1. trigonal Al6ON3 (P3m1): DFT (r2SCAN) mean atomic volume 13.1 Å³/atom